Formula & Space group & Theory & Result \\
\hline
Cr4CH3 & Pm-3m, No. 221 & OFR2 & total magnetic moment per atom 0.0 μB/atom \\
Rb3Zr2Cl9 & P63/mmc, No. 194 & HSEsol & total magnetic moment per atom 0.0 μB/atom \\
Mn2VTe5 & P-1, No. 2 & r²SCAN+rVV10 & average volume per atom 26 Å³ per atom \\
Y2Ni2O5 & I4/mmm & r²SCAN+U & D_calc 5.50 g/cm^3; formation energy ΔEcp relative to the most competing phases 278 meV atom⁻¹ \\
MnCoNi3Be2Si & P-4m2, No. 115 & r²SCAN & total magnetic moment per atom 0.0 μB/atom \\
ZnInSbTe (0001) & P3m1, No. 156 & r²SCAN & γ_surf 0.2 J m-2 \\
Bi2VO4 & C2/m, No. 12 & r²SCAN+U+rVV10 & total magnetic moment per atom 0.0 μB/atom \\
Au7Sn2C & P-1, No. 2 & r²SCAN & average volume per atom 19 Å³ per atom \\